Simulation summary

When CsCl4F (space group C2/m) is calculated with r²SCAN+rVV10, the theoretical energy gap is 2.60 eV. When K2CaMnBr6 (space group R-3) is calculated with HSE, the theoretical energy gap is 5.20 eV. We ran HSE on LiPuH2Cl8 (space group P-1) and found that its theoretical energy gap is 2.35 eV. When BiCoPa2O8 (space group I-4) is calculated with HSE, the theoretical energy gap is 2.10 eV. When SbAs2P (space group Pm) is calculated with HSE, the theoretical energy gap is 0.00 eV. When Ga2CrCl8 (space group C2/m) is calculated with HSE, the theoretical energy gap is 3.49 eV. We ran HSE on Au2PdSn (space group F-43m) and found that its theoretical energy gap is 0.00 eV. When HfTiSi2O8 (space group I-4m2) is calculated with HSE, the theoretical energy gap is 4.24 eV. We ran r²SCAN on NiCo2Te4 (space group C2/m) and found that its theoretical energy gap is 0.00 eV. We ran HSE on SrYO (space group C2/m) and found that its theoretical energy gap is 0.00 eV. We ran HSE on PdAsO4 (space group C2/c) and found that its theoretical energy gap is 1.63 eV. When Rb2U3NbO12 (space group C2/m) is calculated with r²SCAN+U, the theoretical energy gap is 1.44 eV. We ran HSE on ZnInAlS4 (space group I-4) and found that its theoretical energy gap is 3.17 eV. We ran r²SCAN on Ba2PdSi (space group Amm2) and found that its theoretical energy gap is 0.00 eV. We ran r²SCAN on Li13Cd3 (space group Amm2) and found that its theoretical energy gap is 0.00 eV. When LaTi4S8 (space group R-3m) is calculated with HSE, the theoretical energy gap is 0.00 eV.